Calculated properties

Formula, Space group, Method, Result
ScHfAg2Sn2, P3m1, r²SCAN, Ag–Sn nearest-neighbor distance 2.72 Å; Hf–Ag nearest-neighbor distance 2.95 Å; Sc–Ag nearest-neighbor distance 2.97 Å
Ca1 Ga1 La1, P6_3/mmc, r²SCAN, heat of formation -0.52 eV/atom
ZnBeTe2, Pmn21, HSE, "calculated lowest direct bandgap 2.67 eV; calculated band gap with SOC 2.30 eV; calculated direct gap Eg,dir with spin-orbit coupling included 2.42 eV"
CaIrIn6, P4/mmm, r²SCAN, CIELAB lightness 81; a* coordinate in CIELAB color space -1; b* value -2; C* (CIELAB color) 3
Ag4GaSn, Imma, r²SCAN, ρλ along the worst axis 21.7 ×10⁻¹⁶ Ω m²
Ce1 K2 O9 Si3, P6_3/m, r²SCAN, hole effective mass in the ab plane 18 m0; c-axis hole effective mass 1.6 m0
Ir2 Ni5 W2, P-1, r²SCAN, volume per atom 12.5 Å³ per atom
Ga4 Sc3, Immm, r²SCAN, Fermi-level density of states 0.48 per eV per atom